Simulation summary

Calculations on the (0001) face of Al$_{5}$Mn$_{3}$N$_{8}$ (P3m1) with DFT (r2SCAN) yield an E$_{surf}$ of 1.80 J/m².

Calculations on TaTi$_{2}$O$_{2}$N$_{3}$ (Cmcm) with hybrid DFT (HSE06) yield a calculated band gap of 2.22 eV.